transition-state theory on r2SCAN+rVV10 with PBEsol's prefactor run on single Ir adatom at a B-type step on Ir(111) with 50% Ni in the edge row, at every other site (remark: this method missed its lab check on barriers; the adatom is metastable, as it's lower once it enters or rearranges the surface; the slab's magnetism may be an artefact; the added element's arrangement is assumed) finished: rate per path of hopping along the step's foot (25 °C) = 0.0029 s⁻¹, rate per path of hopping along the step's foot (100 °C) = 2.6 s⁻¹, rate per path of hopping along the step's foot (250 °C) = 6100 s⁻¹, rate per path of hopping along the step's foot (400 °C) = 450000 s⁻¹
transition-state theory on RPBE with r2SCAN+rVV10's prefactor run on isolated Mn atom adsorbed at the B-type ledge of Cu(111) (triangular microfacet geometry) (remark: the same calculation in r2SCAN+rVV10 missed its lab check on barriers) finished: rate per path of hopping along the step's foot (25 °C) = 8.5e+08 s⁻¹, rate per path of hopping along the step's foot (100 °C) = 4e+09 s⁻¹, rate per path of hopping along the step's foot (250 °C) = 2.4e+10 s⁻¹, rate per path of hopping along the step's foot (400 °C) = 6.5e+10 s⁻¹
transition-state theory on PBEsol run on single Mo adatom at a close-packed step on Mo(110) with 50% Co in the edge row, at every other site (remark: the same calculation in r2SCAN+rVV10 missed its lab check on barriers; the added element's arrangement is assumed) finished: rate per path of hopping along the step's foot (25 °C) = 12 s⁻¹, rate per path of hopping along the step's foot (100 °C) = 2400 s⁻¹, rate per path of hopping along the step's foot (250 °C) = 990000 s⁻¹, rate per path of hopping along the step's foot (400 °C) = 2.8e+07 s⁻¹
transition-state theory on RPBE with PBEsol's prefactor run on single Rh adatom at a B-type step on Rh(111) with 50% W in the edge row, at every other site (remark: the same calculation in r2SCAN+rVV10 missed its lab check on barriers; the added element's arrangement is assumed) finished: rate per path of hopping along the step's foot (25 °C) = 4.9e-06 s⁻¹, rate per path of hopping along the step's foot (100 °C) = 0.017 s⁻¹, rate per path of hopping along the step's foot (250 °C) = 190 s⁻¹, rate per path of hopping along the step's foot (400 °C) = 33000 s⁻¹